{"formula": "monoclinic Sb2Te2S", "sg": "P2_1/m", "xc": "HSE06", "calculated least direct gap [eV]": 1.06}
{"formula": "cubic Ti3Ni20Si6", "sg": "Fm-3m", "xc": "r²SCAN", "volume [Å³ per atom]": 11.6}